First-principles data

Y₂W (I4/mmm, no. 139), at 8 GPa / DFT-HSE06 / theoretical E_gap 0.00 eV
Mg2ScAs2 (P-3m1), -3% biaxial strain in the (10-10) plane / r2SCAN+D3(BJ) / theoretical E_gap 0.00 eV
Pt₂NiCu₉ (Cmmm, no. 65), +1.5% biaxial strain in the (001) plane / DFT-HSE06 / theoretical E_gap 0.00 eV
Sn4HgSeTe4 (I4mm), +1.5% shear strain between [110] and [001] / DFT-HSE06 / theoretical E_gap 0.00 eV